Computed values

Crystal & Case & Theory & Remark & Isotropic ¹⁴N hfcc [MHz] & Axial part b of the ¹⁴N hyperfine interaction (A∥ = a$_{iso}$ + 2b) [MHz] & C$_Q$(¹⁴N) [MHz] & Electric field gradient asymmetry parameter & ∫(ρ↑ − ρ↓) dV over the atom's Voronoi cell [electrons] & net s-electron spin within the atom's projector augmented-wave sphere [electrons] \\
\hline
beta-trisilicon tetranitride & substitutional phosphorus on the silicon site ($\mathrm{P_{Si}}$), charge 0, spin 1/2, about C1 symmetry, nucleus: N with 1 P at 1.69 Å and 2 Si at 1.74 to 1.75 Å, 1.69 Å from the atom with the most spin & HSE06 & this charge is never the stable one & 23.4 & 2.76 & -3.21 & 0.53 & 0.069 & 0.007 \\